Relaxed structures from a DFT study of an N vacancy near the interface of SiO2 on GaN(1-100)

They can include metastable forms and reference structures, such as a clean host or a free molecule. Learned potentials proposed many of the starting structures, and made any amorphous part.

A periodic cell (Ga160H8N159O140Si70, net moment 1 μB), relaxed in HSE06:
537
Lattice="12.7344 10.3688 0 -12.7344 10.3688 0 -0.7418 0.9081 25.2844" pbc="T T T"
N -1.837 4.705 0.424
N -1.841 15.07 0.422
Ga -1.828 2.731 0.599
N 4.573 4.835 0.642
Ga 1.391 8.044 0.611
N -1.882 9.89 0.647
N -11.271 10.039 0.608
N 1.463 10.035 0.608
Ga -1.83 13.096 0.598
N 4.575 15.204 0.634
Ga 1.395 18.416 0.606
Ga 1.405 2.797 0.698
N -5.018 4.611 0.704
N 1.397 4.749 0.683
Ga -1.802 7.936 0.661
Ga -4.996 8.017 0.702
Ga 7.736 8.018 0.704
N 10.853 9.89 0.652
Ga 1.404 13.162 0.692
N -5.022 14.984 0.711
N 1.397 15.115 0.674
Ga -1.8 18.303 0.653
Ga -8.182 8.056 0.806
Ga 4.548 8.053 0.808
N -8.113 10.011 0.835
N 4.62 10.009 0.832
Ga -8.141 13.248 0.813
Ga 4.593 13.246 0.806
N -5.038 9.986 0.911
N 7.697 9.988 0.91
Ga -5.004 13.068 0.946
Ga 7.731 13.065 0.943
Ga -0.214 0.24 1.502
Ga -0.25 5.425 1.482
Ga -0.215 10.606 1.501
Ga -3.395 15.733 1.549
Ga -0.251 15.793 1.472
N -0.223 2.19 1.58
Ga -3.393 5.364 1.55
Ga 2.968 5.48 1.607
N -3.392 7.312 1.631
N -0.185 7.378 1.596
N -0.224 12.556 1.577
Ga 2.969 15.848 1.596
N -3.39 17.682 1.627
N -0.183 17.746 1.588
Ga -6.563 5.425 1.654
Ga 6.167 5.426 1.663
N -6.575 7.368 1.689
N 2.918 7.421 1.679
N 6.157 7.369 1.692
Ga -3.387 10.581 1.724
Ga 2.986 10.649 1.696
Ga 9.347 10.582 1.724
Ga -9.748 10.651 1.698
N -3.331 12.526 1.727
N 9.404 12.527 1.725
N -9.752 12.602 1.693
N 2.982 12.6 1.687
N 2.92 17.791 1.673
Ga -6.587 10.637 1.842
Ga 6.145 10.635 1.839
N -6.62 12.576 1.84
N 6.112 12.574 1.834
N -0.228 15.154 3.35
Ga -0.223 2.824 3.42
N -3.381 4.776 3.424
N -0.226 4.787 3.36
N 2.971 4.81 3.446
Ga -0.201 8.006 3.431
N -0.206 9.971 3.379
Ga -0.224 13.191 3.417
N -3.385 15.144 3.42
N 2.973 15.178 3.435
Ga -0.201 18.376 3.424
N -0.205 20.341 3.377
Ga -3.362 2.823 3.52
Ga 2.968 2.854 3.511
Ga -9.792 8.024 3.502
Ga -6.575 7.999 3.525
Ga -3.382 7.97 3.469
Ga 2.941 8.023 3.508
Ga 6.156 7.998 3.529
Ga 9.352 7.971 3.466
N -3.381 9.929 3.526
N 9.353 9.93 3.525
N -9.767 9.982 3.504
N 2.966 9.981 3.503
Ga -3.362 13.19 3.522
Ga 2.967 13.222 3.505
N -6.585 15.171 3.504
N 6.155 15.17 3.494
N -6.585 9.949 3.614
N 6.147 9.948 3.612
Ga -6.584 13.222 3.613
Ga 6.149 13.221 3.607
Ga -1.787 15.787 4.345
Ga 1.353 15.796 4.338
N -1.774 2.182 4.409
N 1.357 2.206 4.383
Ga -4.964 5.422 4.39
Ga -1.783 5.419 4.358
Ga 1.354 5.428 4.355
Ga 4.544 5.442 4.416
N -8.194 7.388 4.425
N -4.971 7.367 4.421
N -1.777 7.369 4.392
N 1.357 7.379 4.421
N 4.539 7.387 4.432
N 7.764 7.366 4.419
Ga -11.38 10.618 4.374
Ga -1.771 10.59 4.383
Ga 1.353 10.616 4.375
Ga 10.964 10.592 4.38
N -1.773 12.548 4.412
N -4.957 12.556 4.449
N 1.357 12.573 4.38
N 7.775 12.556 4.444
Ga -4.964 15.791 4.391
Ga 4.549 15.811 4.4
N -1.775 17.737 4.386
N 1.357 17.748 4.412
Ga -8.193 10.617 4.461
Ga -4.963 10.596 4.455
Ga 4.539 10.614 4.46
Ga 7.77 10.596 4.451
N -8.195 12.572 4.463
N 4.537 12.57 4.457
Ga -1.793 2.832 6.233
Ga 1.364 2.834 6.222
N -4.97 4.787 6.23
N -1.784 4.789 6.215
N 1.368 4.789 6.208
Ga -1.777 8.006 6.235
N -11.364 9.973 6.214
N -1.783 9.961 6.226
N 1.369 9.971 6.216
N 10.953 9.961 6.221
Ga -1.792 13.196 6.237
Ga 1.364 13.201 6.218
N -4.97 15.154 6.231
N -1.794 15.152 6.196
N 1.367 15.158 6.189
N 4.561 15.164 6.237
Ga -1.776 18.376 6.229
Ga 1.372 18.386 6.247
N 4.552 4.797 6.258
Ga -8.187 8.018 6.265
Ga -4.975 8.01 6.257
Ga 1.373 8.014 6.258
Ga 4.544 8.014 6.274
Ga 7.76 8.009 6.256
N -8.186 9.968 6.276
N -4.974 9.962 6.277
N 4.545 9.966 6.276
N 7.76 9.961 6.272
Ga -8.181 13.212 6.279
Ga -4.965 13.2 6.272
Ga 4.552 13.21 6.272
Ga 7.766 13.201 6.265
N -0.219 2.192 7.148
Ga -3.375 5.422 7.149
N -9.782 12.563 7.147
N 2.951 12.562 7.145
Ga -6.565 15.797 7.15
Ga -3.373 15.788 7.149
Ga -0.214 15.791 7.142
Ga 2.953 15.8 7.133
Ga 6.166 15.797 7.147
Ga -0.198 5.426 7.181
Ga 2.941 5.427 7.173
N -6.586 7.379 7.166
N -3.37 7.374 7.155
N -0.2 7.377 7.203
N 2.953 7.379 7.214
N 6.152 7.379 7.167
Ga -9.785 10.608 7.163
Ga -6.581 10.607 7.163
Ga -3.37 10.604 7.159
Ga -0.205 10.601 7.159
Ga 2.948 10.605 7.166
Ga 6.152 10.607 7.157
Ga 9.365 10.604 7.15
N -6.569 12.565 7.165
N -3.376 12.56 7.184
N -0.214 12.558 7.154
N 6.163 12.566 7.159
N 9.356 12.561 7.173
N -3.366 17.74 7.151
N -0.197 17.743 7.197
N 2.954 17.752 7.198
Ga -0.205 20.974 7.155
Ga -0.226 2.843 8.969
N -3.38 4.785 8.99
N -0.182 4.798 9.036
N 2.955 4.782 9.016
Ga -6.591 8.018 9.004
Ga -3.366 8.017 8.984
Ga 6.149 8.02 9.003
N -9.772 9.964 8.989
N -6.586 9.967 8.986
N -3.382 9.973 8.992
N -0.203 9.96 8.991
N 2.958 9.961 8.994
N 6.149 9.97 8.979
N 9.355 9.97 8.981
Ga -9.774 13.195 8.972
Ga -6.565 13.211 8.992
Ga -3.39 13.201 9.023
Ga -0.221 13.2 8.979
Ga 2.96 13.207 8.965
Ga 6.165 13.214 8.985
Ga 9.34 13.203 9.008
N -6.55 15.164 8.986
N -3.373 15.15 8.99
N -0.215 15.158 8.985
N 2.957 15.165 8.966
N 6.172 15.167 8.987
Ga -3.359 18.383 8.98
Ga -0.178 18.376 9.048
N -0.205 20.322 8.983
Ga -0.177 8.005 9.055
Ga 2.951 8.009 9.071
Ga 2.96 18.39 9.053
N 1.357 2.145 9.82
N -1.806 2.195 9.922
Ga -4.964 5.411 9.929
Ga -1.799 5.411 9.934
Ga 4.579 5.445 9.873
N -4.97 7.364 9.86
N -1.786 7.364 9.942
N 7.772 7.362 9.857
Ga -11.355 10.562 9.928
Ga -8.18 10.595 9.906
Ga -4.996 10.628 9.879
Ga -1.785 10.604 9.906
Ga 1.382 10.576 9.935
Ga 4.554 10.601 9.898
Ga 7.742 10.628 9.864
Ga 10.949 10.603 9.896
N 1.372 12.543 9.857
N -8.162 12.553 9.863
N -1.798 12.565 9.939
N 4.567 12.561 9.859
N 7.739 12.585 9.943
Ga -4.953 15.777 9.928
Ga -1.798 15.776 9.943
Ga 1.373 15.821 9.902
Ga 4.559 15.813 9.871
N -1.778 17.729 9.942
N -8.182 7.396 9.982
N 4.562 7.399 9.986
N -4.994 12.584 9.959
Ga 1.42 5.407 10.107
N 1.383 7.388 10.084
N 1.404 17.767 10.074
Ga 1.271 2.905 11.567
Ga -4.965 8.045 11.643
Ga 7.793 8.045 11.638
Ga 1.379 13.235 11.633
N 4.628 4.807 11.675
N -1.781 9.945 11.722
N 10.949 9.944 11.708
N -8.207 9.979 11.732
N -5.018 9.991 11.681
N 4.551 9.991 11.719
N 7.731 9.988 11.663
Ga -8.19 13.231 11.654
Ga 4.554 13.217 11.66
N 1.366 15.199 11.71
N 4.56 15.175 11.672
Ga -1.818 2.837 11.753
N -4.959 4.782 11.789
N -1.869 4.787 11.782
Ga -8.16 8.04 11.846
Ga -1.774 7.997 11.759
Ga 4.611 8.069 11.847
N -11.343 9.929 11.759
N 1.397 9.928 11.759
Ga -5.026 13.211 11.822
Ga -1.791 13.213 11.774
Ga 7.707 13.209 11.803
N -4.919 15.151 11.787
N -1.816 15.161 11.796
Ga -1.767 18.367 11.762
Ga 1.444 8.003 12.008
Ga 1.42 18.378 12.01
N -9.849 12.658 12.441
Ga 3.02 5.589 12.463
N 2.953 12.599 12.513
N -0.208 2.115 12.6
N -6.485 7.345 12.608
N -3.413 7.423 12.64
N 6.277 7.359 12.611
Ga -3.404 10.58 12.591
Ga 9.332 10.584 12.578
N -3.397 12.515 12.64
N -0.161 12.506 12.607
N 9.325 12.515 12.628
Ga -6.542 15.778 12.643
Ga 2.985 15.778 12.647
Ga 6.139 15.755 12.645
N -3.398 17.795 12.643
Ga -0.27 5.329 12.72
Ga -0.193 10.534 12.684
Ga -6.607 10.567 12.678
Ga 2.972 10.616 12.717
Ga 6.15 10.565 12.659
Ga -9.788 10.665 12.7
N -6.665 12.535 12.75
N 6.094 12.524 12.72
Ga -0.205 15.732 12.742
Ga -0.208 20.892 12.681
Ga -3.42 5.445 12.812
Ga -3.372 15.814 12.805
N -0.219 7.275 12.882
N -0.233 17.687 12.898
N 3.169 7.478 13.137
N 3.106 17.738 13.099
H -3.356 12.786 13.622
H 9.36 12.787 13.61
O 2.55 4.574 13.865
Si -9.951 13.376 14.035
O 2.879 14.814 14.146
Si -0.011 2.747 14.217
O -0.282 4.324 14.212
Si -3.505 8.177 14.246
O -6.631 9.546 14.191
O -0.212 9.566 14.237
O 6.123 9.56 14.182
O -3.546 9.769 14.188
O 9.193 9.781 14.176
H 2.911 10.303 14.204
H -9.803 10.401 14.201
Si 0.043 13.124 14.235
Si 2.896 13.23 14.154
O -0.179 14.702 14.24
O -6.662 14.834 14.184
O 5.985 14.79 14.176
Si -3.492 18.558 14.247
Si -6.356 7.976 14.253
Si 6.405 7.991 14.257
Si 5.758 13.221 14.325
Si -7.016 13.291 14.332
O -0.204 19.973 14.26
Si -0.569 8.034 14.498
Si -0.568 18.438 14.505
O -3.313 5.038 14.589
O -3.239 15.43 14.584
O 1.478 2.369 14.745
O -8.566 13.017 14.747
O 1.512 12.663 14.773
O 4.277 12.731 14.812
O -7.518 7.09 14.944
Si 3.681 7.511 14.897
O -4.898 7.61 14.881
O 7.858 7.622 14.889
O -2.117 7.725 14.913
Si 3.636 17.847 14.877
O -2.111 18.127 14.934
O 5.256 7.11 14.965
O -1.082 12.295 15.043
O -1.095 1.906 15.056
O 6.673 12.548 15.437
O -6.256 12.541 15.515
O 0.174 7.352 15.746
O -9.062 8.915 15.668
O 3.711 8.932 15.714
O 0.178 17.745 15.748
O 2.919 6.433 15.833
O 2.86 16.808 15.832
Si -3.378 15.084 16.146
Si -3.393 4.717 16.162
O -4.839 14.48 16.424
O -4.851 4.158 16.547
Si -1.386 2.292 16.594
O -2.372 3.535 16.57
Si -1.373 12.668 16.584
O -2.342 13.927 16.59
Si -5.506 13.091 16.829
Si 7.25 13.091 16.838
O -4.521 11.863 17.107
O -3.107 5.876 17.248
O 8.227 11.872 17.169
O 0.007 2.723 17.27
Si -8.849 9.155 17.276
Si 3.912 9.164 17.318
O 0.029 13.069 17.26
O -3.18 16.229 17.267
Si 0.121 7.564 17.364
O -1.99 11.407 17.374
O 10.754 11.401 17.401
Si 0.094 17.934 17.367
Si 2.819 6.405 17.464
Si 2.787 16.772 17.462
O 0.433 9.138 17.563
O -9.958 10.278 17.639
O 0.384 19.508 17.593
O 2.81 10.293 17.688
O 1.272 6.562 17.905
O -9.106 7.698 17.949
O 1.246 16.94 17.92
O 3.641 7.702 17.977
O -7.463 9.628 17.99
O 5.298 9.624 18.036
O 6.263 13.326 18.076
O -6.373 13.406 18.137
O 3.41 15.451 18.144
O 3.444 5.088 18.151
O -1.226 7.272 18.182
Si -3.402 11.463 18.162
Si 9.353 11.468 18.207
O -1.262 17.616 18.158
Si -11.305 9.97 18.482
Si 1.444 9.971 18.492
Si -2.602 6.549 18.62
Si -2.637 16.909 18.621
Si 0.439 2.496 18.808
O -3.735 10.047 18.778
O 9.013 10.058 18.829
Si 0.428 12.855 18.807
O 1.677 3.431 19.084
O -3.774 7.537 19.117
O -11.935 11.32 19.054
O 0.791 11.311 19.063
O 1.651 13.8 19.117
O -3.789 17.912 19.134
Si 3.117 4.025 19.338
O -3.328 12.617 19.296
O 9.442 12.636 19.323
Si 3.091 14.405 19.349
O -8.551 13.197 19.407
O 4.155 13.209 19.444
Si 5.736 12.939 19.543
Si -7.105 9.858 19.581
Si 5.63 9.856 19.631
Si -6.97 12.945 19.553
O 1.836 8.99 19.688
O -0.79 13.303 19.745
O 1.846 19.366 19.677
O -0.752 2.94 19.783
Si -4.185 8.917 19.82
O -6.668 11.393 19.808
O -2.298 5.624 19.938
Si 8.555 8.92 19.856
O 6.034 11.398 19.863
O -2.32 15.987 19.938
O -5.801 8.981 20.023
O 6.943 8.996 20.079
Si -2.12 2.411 20.433
Si -2.152 12.768 20.403
O -8.423 9.603 20.508
O 4.307 9.569 20.541
O 6.423 13.788 20.745
O 3.1 4.693 20.8
Si -9.807 8.804 20.84
O -6.336 13.76 20.805
O 3.078 15.102 20.795
O 3.323 7.243 20.946
Si 2.913 8.779 20.853
O -1.858 11.289 20.944
O 3.358 17.645 20.948
O 10.887 11.296 20.971
O -4.564 5.345 21.162
O 5.465 5.794 21.236
O -3.32 9.116 21.191
O 9.432 9.106 21.22
O -4.582 15.701 21.165
O 5.471 16.166 21.225
Si -2.964 5.098 21.327
Si -2.982 15.452 21.324
O -2.629 3.519 21.483
Si 3.87 5.88 21.54
O -2.656 13.87 21.462
Si 6.701 15.158 21.547
Si 3.878 16.268 21.534
Si -6.046 15.15 21.57
O -0.686 9.002 21.777
Si -2.033 9.924 21.782
O -0.669 19.376 21.779
Si -2.018 20.293 21.8
O -10.669 9.19 22.139
O 2.049 9.163 22.15
O -2.386 5.776 22.715
O -2.403 16.124 22.715
Si 0.57 9.3 22.795
Si 0.589 19.681 22.791
O 3.483 5.779 23.119
O -12.421 10.894 23.124
O 0.307 10.883 23.127
O 3.486 16.159 23.112
O -6.024 15.057 23.191
O 6.717 15.053 23.17
O -2.222 10.433 23.297
O 10.525 10.426 23.317
O -4.527 11.044 23.837
O 8.212 11.045 23.837
O -7.309 11.074 23.899
O 5.426 11.072 23.897
O -10.107 11.268 23.859
O 2.627 11.261 23.855
O -4.46 6.611 23.961
O -4.464 16.988 23.967
Si -2.855 6.47 24.112
O -7.102 6.813 24.136
O 5.624 6.82 24.143
Si -2.859 16.832 24.11
O 0.541 8.439 24.157
O 0.563 18.817 24.15
Si -5.829 5.856 24.258
Si -2.994 11.405 24.289
Si 9.744 11.405 24.295
Si -11.638 11.667 24.273
Si 1.095 11.66 24.27
Si -5.834 16.235 24.27
O -2.645 2.597 24.374
O 0.79 2.86 24.379
Si 4.035 6.614 24.378
O -2.293 7.926 24.382
O -2.649 12.966 24.372
O 0.789 13.221 24.375
Si 4.042 16.987 24.372
O -2.285 18.285 24.378
O -9.252 8.096 24.526
O 3.469 8.09 24.531
H -5.698 8.731 24.472
H 7.03 8.735 24.473
Si -8.704 11.673 24.513
Si 4.029 11.669 24.508
Si -5.877 11.538 24.555
Si 6.859 11.538 24.552
O -8.658 13.265 24.557
O 4.073 13.261 24.551
O -5.787 13.109 24.671
O 6.946 13.109 24.666
H 0.687 5.992 25.002
H 0.687 16.356 24.993
